Computed values

Calculations on monoclinic CdIn2SnAs3P in Cm, monoclinic with r²SCAN yield a Debye temperature from elastic constants of 254.4 K.